Computed values

According to DFT-PBEsol, rhombohedral AlInSc$_{2}$O$_{6}$ [R3] (+2% biaxial strain in the (0001) plane) has an electron effective mass m* of 0.48 m0.
At the WC+SOC level, rhombohedral ZrCdAu$_{6}$Se$_{6}$ [R3] shows an electron effective mass m* of 0.20 m0.
According to DFT-r2SCAN, a freestanding sheet of SnSe (-1% biaxial strain in its plane) (remark: doubtful: it relaxed to a cell whose proportions differ from the given one's by over 8%) has an electron effective mass m* of 0.19 m0.
According to GLLB-SC, monoclinic Zn$_{2}$Cd$_{3}$Mg$_{3}$S$_{8}$ [C2/m] (remark: doubtful) has an electron effective mass m* of 0.31 m0.
At the vdW-DF-C09 level, monoclinic ZnMg$_{3}$O$_{4}$ [C2/m] (-2.4% biaxial strain in the (001) plane) shows an electron effective mass m* of 0.32 m0.
According to DFT-PBE, rhombohedral Ge$_{2}$SnN$_{4}$ [R3m] has an electron effective mass m* of 0.12 m0.
At the DFT-PBEsol level, NaAgCl2 [P-3m1] (-2.25% biaxial strain in the (0001) plane) shows an electron effective mass m* of 0.39 m0.
At the DFT-PBEsol level, cubic Be$_{2}$C [Fm-3m] (-2.25% uniaxial strain along [111], other dimensions held) shows an electron effective mass m* of 0.30 m0.
At the DFT-PBEsol level, cubic Ag$_{2}$SeBr$_{6}$ [Fm-3m] shows an electron effective mass m* of 0.24 m0.
According to LAK, a sheet of WMo3SSe7 (+1% biaxial strain in its plane) has an electron effective mass m* of 0.44 m0.
According to DFT-r2SCAN, rhombohedral Ga$_{2}$InScO$_{6}$ [R3] has an electron effective mass m* of 0.31 m0.
According to DFT-PBE, monoclinic AlInN$_{2}$ [Cm] has an electron effective mass m* of 0.17 m0.